DFT results

crystal & case & functional & remark & result \\
\hline
SiO2(101) (α-cristobalite, 4.9 single silanols/nm²) & reaction Mg-O-H* + SiCl4 → Mg-O-SiCl3* + HCl (next cycle's ligand exchange; following O-H* + MgCp2 → O-Mg(C5H5)* + CpH and then O-Mg(C5H5)* + H2O → O-Mg(OH)* + CpH; the grafted Mg is bonded to two O and one OH of the surface), 1.63 nm² cell & HSE06-D3(BJ)//r²SCAN+rVV10 & r2SCAN+rVV10 missed its lab check on barriers; a higher saddle may lie on the way; the starting surface has a lower form & reaction barrier measured from an intermediate 0.43 eV; energy of the transition state with respect to the infinitely separated reactants -1.08 eV; reverse barrier from an intermediate 0.23 eV; overall E_a (max. rise from any state to a later state, incl. desorption) 0.73 eV \\
Ta(110) with a terrace Cl density of 4.9 per nm² & etch step *TaCl2 + *Cl → TaCl3(g) (the Ta is an adatom, and takes Cl from the terrace), 1.23 nm² cell & rev-vdW-DF2//r²SCAN+rVV10 & not checked against measurements; a higher saddle may lie on the way & reaction barrier 0.45 eV; overall activation barrier including product desorption (maximum energy increase from any state to a subsequent one) 4.85 eV \\
Si(100)-(2×1), with one H on each dimer atom & etch step Br2(g) → Br (on a further Si and a further Si) + Br (on a further Si), with the surface's Si-Si parted (the first reaction of Br2 near the Si-Si back bond of (*Si)2SiBr2; once the site has reacted with 1 HBr), 1.18 nm² cell & RPBE//r²SCAN+rVV10 & r2SCAN+rVV10 missed its lab check on barriers; a lower path may exist; another bond may react more easily & ΔE‡ relative to the adsorbed reactants 0.68 eV; E_TS (relative to separated reactants) 0.80 eV; activation energy of the reverse reaction 0.20 eV; overall E_a (max. rise from any state to a later state) 0.80 eV \\
β-Si3N4(0001) with 6.0 NH2 and 6.0 NH per nm² & etch step (*N)2(*NH)Si(OCH3) + HF(g) + H2O(g) → (*N)2(*NH)SiF + CH3OH(g) + H2O(g) (HF replacing OCH3, with H2O as the proton's relay), 1.50 nm² cell & HSE06-D3(BJ)//r²SCAN+rVV10 with a ωB97M-V cluster correction & r2SCAN+rVV10 missed its lab check on barriers; a lower path may exist; a proton is already shared or passed in the adsorbed state & ΔE‡ relative to the adsorbed reactants 1.75 eV \\
otherwise H-covered Ge(110) & reaction GeH3* + H* → GeH2* + H2(g) (elimination from an adsorbed fragment; the group's H leaves with the other site's H) at two bonded surface atoms (Ge-GeH3 and Ge-H), 1.36 nm² cell & r²SCAN+rVV10 & not checked against measurements & energy barrier 1.93 eV \\
fluorinated α-Al2O3(0001), with 10.2 F per nm² & ligand transfer F* + GaCl3 → Cl* + GaFCl2, which hands Cl to a top Al atom (originally bonded to 2 O and 2 F), 1.37 nm² cell & HSE06-D3(BJ)//r²SCAN+rVV10 & r2SCAN+rVV10 missed its lab check on barriers; a higher saddle may lie on the way; the starting site has a lower form & intrinsic barrier from the adsorbed state 0.52 eV; E_TS relative to the separated reactants -0.64 eV; reverse barrier from the adsorbed products 0.22 eV \\
amorphous Ta2O5 with an areal OH density of 4.7 groups/nm² & reaction O-AlEt2* + H2O → O-AlEt(OH)* + C2H6 (co-reactant's ligand exchange; following O-H* + AlEt3 → O-AlEt2* + C2H6; the grafted Al is bonded to one O and one OH of the surface), 1.27 nm² cell & HSE06-D3(BJ)//r²SCAN+rVV10 & r2SCAN+rVV10 missed its lab check on barriers; a lower path may exist; one patch of a glass that a learned potential made & forward reaction barrier from the adsorbed state 1.04 eV; TS energy vs. separated reactants 0.22 eV; reverse barrier from the adsorbed products 1.97 eV \\
pristine GaP(110) surface & etch step *Ga + *PH2 + HCl(g) → *Ga-Cl + PH3(g) (HCl turning PH2 into PH3; once the site has reacted with 2 HCl), 1.25 nm² cell & rev-vdW-DF2//r²SCAN+rVV10 & not checked against measurements; a lower path may exist; the saddle may be that of another motion & intrinsic barrier from the adsorbed state 0.70 eV; E_TS relative to the separated reactants 0.31 eV; reverse barrier (from the adsorbed state) 0.68 eV \\
hexagonal wurtzite ZnO(0001) surface hydroxylated with 5.6 bridge-bonded OH per nm² & reaction O-SnCl3* + H2O → O-SnCl2(OH)* + HCl (co-reactant's ligand exchange; following O-H* + SnCl4 → O-SnCl3* + HCl; the grafted Sn is bonded to one O and one OH of the surface), 1.08 nm² cell & ωB97M-V//r²SCAN+rVV10 & r2SCAN+rVV10 missed its lab check on barriers; a higher saddle may lie on the way; the barrier may be largely the molecule's release from another site; the polar slab has an unscreened field; the saddle may be that of another motion & forward reaction barrier from the adsorbed state 1.57 eV; TS energy vs. separated reactants 0.29 eV; reverse barrier from an intermediate 0.06 eV; effective energy barrier including the desorption step (largest climb from any state to any later state) 1.93 eV \\
clean Ge(001)-(2×1) surface & reaction Ge2H6(g) → Ge2H5* + H* (dissociative adsorption; Ge2H5 goes to the Sn atom and H to the Ge atom) at neighbouring atoms of two dimers in one row (bare Ge and bare Sn), 2.56 nm² cell & RPBE//r²SCAN+rVV10 & r2SCAN+rVV10 missed its lab check on barriers & forward reaction barrier from the adsorbed state 0.58 eV; TS energy vs. separated reactants 0.79 eV; reverse reaction barrier 1.22 eV; energetic span of the reaction path (largest rise from any state to a later one) 0.79 eV \\
adsorbate-free Sc2O3(111) (bixbyite) & ligand transfer O* + SOCl2 → O-SOCl* + Cl*, which hands Cl to a top Sc atom (originally bonded to 5 O), 1.67 nm² cell & r²SCAN+rVV10 & not checked against measurements; the ligand ends on another atom & intrinsic barrier from the adsorbed state 0.56 eV; E_TS relative to the separated reactants -0.48 eV; E_a,rev 2.74 eV \\
pristine InAs(110) surface & reaction H2 → H* + H* (dissociative adsorption), 1.57 nm² cell & RPBE//r²SCAN+rVV10 & r2SCAN+rVV10 missed its lab check on barriers & forward reaction barrier from the adsorbed state 1.55 eV; TS energy vs. separated reactants 1.60 eV; reverse reaction barrier 0.84 eV; energetic span of the reaction path (largest rise from any state to a later one) 1.60 eV \\
hydroxylated beta-Ga2O3 (010) surface with 5.8 terminal and 5.8 bridging OH groups per square nanometre & reaction O-InEt2* + H2O → O-InEt(OH)* + C2H6 (co-reactant's ligand exchange; following O-H* + InEt3 → O-InEt2* + C2H6; the grafted In is bonded to one O and two OH of the surface), 1.37 nm² cell & RPBE//r²SCAN+rVV10 & r2SCAN+rVV10 missed its lab check on barriers; a higher saddle may lie on the way; a lower path may exist; the saddle covers only a later part of the step & forward reaction barrier from the adsorbed state 0.92 eV; TS energy vs. separated reactants 0.71 eV \\
4H-SiC(0001) with one hydrogen atom on every top Si atom & reaction Si-H* + ZnEt2 → Si-ZnEt* + C2H6 (ligand exchange on a hydrogen-ended surface), 0.98 nm² cell & r²SCAN+rVV10 & not checked against measurements; on the hexagonally stacked one of this polytype's two terraces & barrier height ΔE‡ referenced to the adsorbed reactant state 1.64 eV; energy of the transition state with respect to the infinitely separated reactants 1.25 eV; reverse barrier from the adsorbed products 2.30 eV; overall E_a (max. rise from any state to a later state, incl. desorption) 1.64 eV \\
H-terminated Si0.5Ge0.5(100)-(2×1) with one H per dimer atom & etch step (*Ge)(*Si)(*SiH)GeH + H2O(g) → (*Ge)(*Si)GeH(OH) + *SiH2 (H2O breaking the Ge-Si dimer bond), at the Ge that starts bonded to H at 1.54, Si at 2.40, Si at 2.46 and Ge at 2.44 Å, whose 2.46 Å bond breaks, 1.22 nm² cell & RPBE//r²SCAN+rVV10 & r2SCAN+rVV10 missed its lab check on barriers; one random arrangement of the alloy & ΔE‡ relative to the adsorbed reactants 1.38 eV; E_TS (relative to separated reactants) 1.52 eV; activation energy of the reverse reaction 1.19 eV; overall E_a (max. rise from any state to a later state) 1.52 eV \\
amorphous sp²-bonded BN & reaction B-N + HCl → B-Cl + H-N of one molecule with one B-N bond, at one 1.44 Å bond picked for a low transition state, with the attacked B bonded to 3 N, and the leaving N to 3 B at angles of 106° and 112° to the bond & r²SCAN+rVV10 & barely checked against measurements; the glass is a bond-switching model; probably about 0.2 eV too low, to judge by coupled cluster on molecules; the highest of 2 saddles; next to no barrier is left with zero-point energy & barrier to reaction from the molecule's energetically most favourable state beside the bond 0.02 eV \\
pristine ZrN(100) surface & etch step XeF2(g) → 2 F (each on 1 Zr) + Xe (near the surface, with no covalent bond to it) (XeF2 breaking its Xe-F bond), 1.36 nm² cell & r²SCAN+rVV10 & not checked against measurements; no saddle was found & activation energy from the initial state 0.00 eV \\
anatase TiO2 (101) surface without adsorbates & etch step *OH + *OH → *O + H2O(g) (H2O forming from OH and a neighbouring OH; once the site has reacted with 2 HBr), 1.16 nm² cell & rev-vdW-DF2//r²SCAN+rVV10 & not checked against measurements; the initial surface may have a lower form & activation energy E_a 0.76 eV; reverse barrier from the adsorbed products 0.32 eV \\
bare hexagonal La2O3(0001) & ligand transfer O* + SOCl2 → O-SOCl* + Cl*, which hands Cl to a top La atom (originally bonded to 6 O), 1.20 nm² cell & r²SCAN+rVV10 & not checked against measurements; a lower path may exist & intrinsic barrier from the adsorbed state 0.03 eV; E_TS relative to the separated reactants -0.96 eV; E_a,rev 1.50 eV; effective barrier, defined as the largest rise from any state to a later state 0.03 eV \\
bare Pt(111) & reaction ZnEt* → Zn* + Et* (further dissociation; following ZnEt2 → ZnEt* + Et*; the grafted Zn is bonded to three Pt of the surface), 1.07 nm² cell & rev-vdW-DF2//r²SCAN+rVV10 & not checked against measurements; its electronic state is in doubt & energy barrier 0.71 eV; reverse reaction barrier 0.77 eV \\
clean (001) facet of m-HfO2 & etch step CF3I(g) → CF3 (on 1 O) + I (on 2 Hf), with the surface's O-Hf and Hf-O formed, and O-Hf and Hf-O parted (CF3I breaking its C-I bond), 1.06 nm² cell & rev-vdW-DF2//r²SCAN+rVV10 & not checked against measurements; the surface is metastable, as it has a lower form & intrinsic barrier from the adsorbed state 1.58 eV; E_TS relative to the separated reactants 0.99 eV; E_a,rev 3.56 eV; effective barrier, defined as the largest rise from any state to a later state 1.58 eV \\
OH-functionalized amorphous InGaZnO4 (6.9 groups/nm²) & reaction O-H* + Si2H6 → O-SiH3* + SiH4 (first ligand exchange), 1.16 nm² cell & HSE06-D3(BJ)//r²SCAN+rVV10 & r2SCAN+rVV10 missed its lab check on barriers; one patch of a glass that a learned potential made & barrier height ΔE‡ referenced to the adsorbed reactant state 1.03 eV; energy of the transition state with respect to the infinitely separated reactants 0.40 eV; reverse barrier from the adsorbed products 1.89 eV; overall E_a (max. rise from any state to a later state, incl. desorption) 1.03 eV \\